First-principles data

melilite-type Er2Be2GeO7 by r2SCANh (remark: without LO-TO splitting) => highest zone-center phonon frequency 1004 cm-1
ordered AlSb0.25As0.75 (P-43m) by HSE06 => calculated band gap 1.36 eV